At the DFT-PBEsol level, the BiInMg (001) surface (No. 62) (12.8 Å thick film) shows a surface energy per unit area of 0.6 J m⁻². According to rMS-RPBEl, the (010) surface of MgLa2Co2 (Immm) (5.7 Å film) (remark: doubtful: it includes the strain energy of another functional's geometry) has a surface energy per unit area of 0.8 J m⁻². At the DFT-HSE06 level, the (110) surface of Zr4PdAu (P4/mmm) (7.0 Å film) (remark: doubtful: it includes the strain energy of another functional's geometry) shows a surface energy per unit area of 1.9 J m⁻². At the MS-PBEl level, the (110) surface of WMoSi2 (P4mm) (8.9 Å film) (remark: doubtful: it includes the strain energy of another functional's geometry) shows a surface energy per unit area of 2.4 J m⁻². According to MS0, the InMgCsAs2 (010) surface (No. 12) (6.6 Å thick film) (remark: doubtful: it includes the strain energy of another functional's geometry) has a surface energy per unit area of 0.5 J m⁻². According to MS0, the ZnBeS2 (110) surface (No. 122) (3.6 Å thick film) (remark: doubtful: it includes the strain energy of another functional's geometry) has a surface energy per unit area of 0.4 J m⁻². According to SevenNet-0 (machine-learned potential), the InCo2Ta (110) surface (No. 225) (6.4 Å thick film) has a surface energy per unit area of 1.5 J m⁻². According to MACE-MPA-0 (machine-learned potential), the NbTaTi2N4 (100) surface (No. 139) (6.5 Å thick film) has a surface energy per unit area of 1.1 J m⁻². At the DFT-PBEsol level, the Zn4VTi (110) surface (No. 123) (7.7 Å thick film) shows a surface energy per unit area of 1.7 J m⁻². According to rev-vdW-DF2, the WTiN (110) surface (No. 109) (8.9 Å thick film) (remark: doubtful: it includes the strain energy of another functional's geometry) has a surface energy per unit area of 3.3 J m⁻². At the PET-MAD-S 1.6+D3(BJ) (machine-learned potential) level, the (10-10) surface of ZrPtSi (P-62m) (20.8 Å film) shows a surface energy per unit area of 2.5 J m⁻². At the DFT-r2SCAN level, the Bi2CdBa2 (100) surface (No. 36) (10.0 Å thick film) shows a surface energy per unit area of 0.6 J m⁻². According to PET-OMat-S (machine-learned potential), the AgCrTi2 (110) surface (No. 123) (4.3 Å thick film) has a surface energy per unit area of 1.7 J m⁻². According to MEAM (force field), the PdCo6 (11-20) surface (No. 166) (6.3 Å thick film) has a surface energy per unit area of 2.1 J m⁻². According to r²SCAN+SOC, the ScSeS (010) surface (No. 2) (9.6 Å thick film) (remark: doubtful: it includes the strain energy of another functional's geometry) has a surface energy per unit area of 0.3 J m⁻². At the HSEsol level, the (110) surface of V5Cr4Ni (P4/mmm) (4.1 Å film) (remark: doubtful: it includes the strain energy of another functional's geometry) shows a surface energy per unit area of 3.2 J m⁻². According to MACE-MPA-0 (machine-learned potential), the Mo2Ti (110) surface (No. 139) (11.0 Å thick film) has a surface energy per unit area of 2.6 J m⁻². According to PET-OMat-S (machine-learned potential), the Ni8P (101) surface (No. 139) (9.4 Å thick film) has a surface energy per unit area of 2.2 J m⁻². According to MACE-MPA-0 (machine-learned potential), the (100) surface of CaMgIn (P4/nmm) (4.4 Å film) has a surface energy per unit area of 0.7 J m⁻². At the r²SCAN+D3(BJ)-ATM level, the Ga2NP (110) surface (No. 26) (15.2 Å thick film) shows a surface energy per unit area of 0.9 J m⁻². At the PET-OMAD-S (machine-learned potential) level, the Cu5PdY6 (010) surface (No. 65) (21.8 Å thick film) shows a surface energy per unit area of 1.0 J m⁻². According to TM, the LaC8 (10-11) surface (No. 191) (9.5 Å thick film) (remark: doubtful: it includes the strain energy of another functional's geometry) has a surface energy per unit area of 1.7 J m⁻². At the PET-OMat-S (machine-learned potential) level, the (001) surface of Fe2Ni (Cmcm) (3.4 Å film) shows a surface energy per unit area of 2.3 J m⁻². According to r²SCAN+D3(BJ)-ATM, the (10-10) surface of Sc4IrCu2Zn (R-3m) (5.3 Å film) has a surface energy per unit area of 1.8 J m⁻². At the DFT (LDA) level, the (100) surface of Ag2TeS (Cmc21) (6.7 Å film) (remark: doubtful: it includes the strain energy of another functional's geometry) shows a surface energy per unit area of 0.3 J m⁻². According to TM, the AuPdMg3 (010) surface (No. 63) (7.9 Å thick film) (remark: doubtful: it includes the strain energy of another functional's geometry) has a surface energy per unit area of 0.9 J m⁻². At the HSE03 level, the (101) facet of triuranium silicide (U3Si) (No. 140) (4.8 Å thick film) (remark: doubtful: it includes the strain energy of another functional's geometry) shows a surface energy per unit area of 1.7 J m⁻². According to r²SCAN+SOC, the RuWTi2 (110) surface (No. 123) (8.7 Å thick film) has a surface energy per unit area of 2.8 J m⁻². At the DFT (LDA) level, the Ga3NiY3Si2 (10-10) surface (No. 189) (5.9 Å thick film) (remark: doubtful: it includes the strain energy of another functional's geometry) shows a surface energy per unit area of 1.4 J m⁻². At the SevenNet-0 (machine-learned potential) level, the Al4Mo (100) surface (No. 87) (13.1 Å thick film) shows a surface energy per unit area of 1.4 J m⁻². According to DFT-r2SCAN, the CuRu2O6 (100) surface (No. 136) (4.5 Å thick film) has a surface energy per unit area of 1.2 J m⁻². According to r²SCAN+SOC, the (110) surface of SrPbSe2 (P4/mmm) (18.4 Å film) (remark: doubtful: it includes the strain energy of another functional's geometry) has a surface energy per unit area of 0.2 J m⁻².